DFT results

* Y₂SiWO₈ [I4̄], +1% uniaxial strain along [001]: PET-OMat-S (machine-learned potential) average volume per atom 12.0 Å³/atom
* Sc2InGaO6 [P-3m1], -1% biaxial strain in the (0001) plane: r2SCAN0 calculated lowest direct bandgap 5.056 eV
* ZrN [P63/mmc], -3% biaxial strain in the (0001) plane: LDA (remark: without LO-TO splitting) ω_max(Γ) 666 cm⁻¹
* CdSnO2 [P4mm]: HSE06@PBE calculated lowest direct bandgap 1.430 eV
* MnPtNi₂ [Pmm2], -2.4% biaxial strain in the (010) plane: PBEsol electronic density of states near the Fermi level (within about 0.2 eV) 0.968 states/eV per atom, spin polarization ratio near the Fermi energy 2.17 %, highest spin magnetic moment among all atomic sites 3.346 μ_B
* MgVPBr [P4/mmm]: PBEsol (remark: doubtful) electronic density of states near the Fermi level (within about 0.4 eV) 0.697 states/eV per atom
* CaCl₂ [P4₂/mnm], at 6 GPa: WC electron effective mass m* 0.80 m_0
* Ti2Pt2GeSi [Pmn21], +1% uniaxial strain along [010], other dimensions held: r2SCAN energy relative to the unstrained structure 1.119 meV per atom, uniaxial stress (tension positive) 2.616 GPa